Computed values

Zn2SO (Pm); DFT-LDA (remark: doubtful: it includes the strain energy of another functional's geometry); ZnO–ZnS mixing energy (R3m endmembers as reference): 75.22 meV atom⁻¹
Zn₆S₅O (Pm); DFT-LDA (remark: doubtful: it includes the strain energy of another functional's geometry); ZnO–ZnS mixing energy (R3m endmembers as reference): 60.96 meV atom⁻¹